First-principles data

Compound; Symmetry; System; Theory; Remark; E_surf [J/m²]
PtSbAs(110); P21/c; 8.8 Å film; PET-OMAD-S (machine-learned potential); -; 1.2
barium indium germanide (Ba3In2Ge2); Immm; (100)-oriented surface, 11.2 Å film; PET-MAD-S 1.6 (machine-learned potential); -; 0.7
Nb-Co-In compound Nb2Co2In; P4/mbm; (100)-oriented surface, 7.0 Å film; PBEsol; -; 2.4
zirconium iridium arsenide (ZrIrAs); Imm2; (100)-oriented surface, 6.2 Å film; r2SCAN+rVV10; doubtful: it includes the strain energy of another functional's geometry; 2.0
SnSi3C2Ge2(110); Fmm2; 12.3 Å film; r2SCAN; -; 0.9
Cs3F2Cl(11-20); P-3m1; 11.0 Å film; PBEsol; -; 0.2
holmium nickel germanide (HoNi2Ge2); I4/mmm; (100)-oriented surface, 4.0 Å film; PBEsol+SOC; not the ground state; 1.5
Mg-Rh-Pd-Au compound Mg4RhPd2Au; R-3m; (11-20)-oriented surface, 11.1 Å film; PBEsol; -; 1.3
potassium palladium hydride (KPdH); Cmcm; (100)-oriented surface, 13.6 Å film; r2SCAN; -; 0.4
scandium rhodium gallium silicide (Sc3RhGa3Si2); P-62m; (10-10)-oriented surface, 22.6 Å film; PBEsol; -; 1.5
Co-Pt-Ni compound Co2PtNi2; I4/mmm; (110)-oriented surface, 7.3 Å film; HSE06; doubtful: it includes the strain energy of another functional's geometry; 1.2
cobalt telluride (Co5Te6); R-3; (10-11)-oriented surface, 10.8 Å film; LDA; doubtful: it includes the strain energy of another functional's geometry; 0.8